DFT results

When As substituting for Si (next to 4 Mo, 6 Si and 2 W) in W2TiMoSi4 in Pmm2 (1 in 16) is calculated with DFT (PBEsol), the near-Fermi-level density of states (DOS, window half-width ≈ 0.4 eV) is 0.535 states/eV per atom.
When Ca2RhIn3 in P6_3/mmc is calculated with r2SCAN meta-GGA, the near-Fermi-level density of states (DOS, window half-width ≈ 0.4 eV) is 0.473 states/eV per atom.